{"formula": "Hf₃FePd₂Ga₃", "sg": "P6̄, hexagonal", "xc": "DFT (PBE)", "formation energy from the elements [eV atom⁻¹]": -0.66}
{"formula": "HfZrGe₂Se₈", "sg": "C222, orthorhombic", "xc": "r2SCAN meta-GGA", "formation energy from the elements [eV atom⁻¹]": -0.64}
{"formula": "CaFe₂O₄", "sg": "P1̄, triclinic", "expt.": "CaFe2O4 (Pnma): formation enthalpy = -363.37 kcal/mol, or -2.251 eV/atom (298 K)", "xc": "DFT (PBE)", "remark": "not the ground state", "formation energy from the elements [eV atom⁻¹]": -1.69}
{"formula": "spinel CuIr₂S₄", "xc": "DFT-LDA", "formation energy from the elements [eV atom⁻¹]": -0.55}
{"formula": "BiGa2N3", "sg": "P3m1", "xc": "r2SCAN meta-GGA", "formation energy from the elements [eV atom⁻¹]": -0.03}
{"formula": "LaCoIn₂", "sg": "Cmcm, orthorhombic", "xc": "DFT (PBE)", "formation energy from the elements [eV atom⁻¹]": -0.25}
{"formula": "Cd₅Zn₃Te₈", "sg": "Cm, monoclinic", "xc": "PET-MAD-S 1.6 (machine-learned potential)", "formation energy from the elements [eV atom⁻¹]": -0.58}
{"formula": "TaAs2", "sg": "C2/m", "xc": "r2SCAN+rVV10", "remark": "doubtful: it includes the strain energy of another functional's geometry", "formation energy from the elements [eV atom⁻¹]": -0.55}
{"formula": "Hg₂Cd₂S₃Se", "sg": "P3m1, trigonal", "xc": "DFT-LDA", "formation energy from the elements [eV atom⁻¹]": -0.44}
{"formula": "LaTi2TaO8", "sg": "I-4m2", "xc": "SevenNet-l3i5 (machine-learned potential)", "formation energy from the elements [eV atom⁻¹]": -2.96}
{"formula": "Pb₃Ge₂Sn", "sg": "P3m1, trigonal", "xc": "DFT (PBE)", "formation energy from the elements [eV atom⁻¹]": 0.21}
{"formula": "Hf₃TiS₈", "sg": "P4̄m2, tetragonal", "xc": "MACE-MPA-0 (machine-learned potential)", "formation energy from the elements [eV atom⁻¹]": -1.21}
{"formula": "3R-MoSSe", "sg": "R3m", "xc": "r2SCAN meta-GGA", "remark": "doubtful: it includes the strain energy of another functional's geometry", "formation energy from the elements [eV atom⁻¹]": -0.84}
{"formula": "B₄N₃Sb", "sg": "Pmm2, orthorhombic", "xc": "r2SCAN+D3(BJ)", "remark": "doubtful: it includes the strain energy of another functional's geometry", "formation energy from the elements [eV atom⁻¹]": 0.06}
{"formula": "MnFeCo₃Ni₃", "sg": "P4mm, tetragonal", "xc": "r2SCAN meta-GGA", "remark": "doubtful: it includes the strain energy of another functional's geometry", "formation energy from the elements [eV atom⁻¹]": -0.06}
{"formula": "Al3P2As", "sg": "P3m1", "xc": "DFT-LDA", "formation energy from the elements [eV atom⁻¹]": -0.55}
{"formula": "Mo₃PtS₈", "sg": "P6̄m2, hexagonal", "xc": "DFT (PBEsol)", "remark": "doubtful: it includes the strain energy of another functional's geometry", "formation energy from the elements [eV atom⁻¹]": -0.83}
{"formula": "VWS3Se", "sg": "P3m1", "xc": "PBE+D3(BJ)", "formation energy from the elements [eV atom⁻¹]": -0.90}
{"formula": "half-Heusler TaFeSb", "xc": "r2SCAN meta-GGA", "formation energy from the elements [eV atom⁻¹]": -0.20}
{"formula": "GeSn₂ZnO₄", "sg": "P4mm, tetragonal", "xc": "rev-vdW-DF2", "formation energy from the elements [eV atom⁻¹]": -1.29}
{"formula": "GaAlO₃", "sg": "R3̄, rhombohedral", "xc": "WC", "remark": "doubtful: it includes the strain energy of another functional's geometry", "formation energy from the elements [eV atom⁻¹]": -2.48}
{"formula": "Ge₂CoZnS₄", "sg": "P4/mmm, tetragonal", "xc": "DFT (PBEsol)", "formation energy from the elements [eV atom⁻¹]": 0.04}
{"formula": "TiIrNi₂Si₈", "sg": "Cmmm, orthorhombic", "xc": "DFT (PBE)", "remark": "doubtful: it includes the strain energy of another functional's geometry", "formation energy from the elements [eV atom⁻¹]": -0.30}
{"formula": "CdSn2ZnO4", "sg": "Imm2", "xc": "r2SCAN+rVV10", "remark": "doubtful: it includes the strain energy of another functional's geometry", "formation energy from the elements [eV atom⁻¹]": -1.27}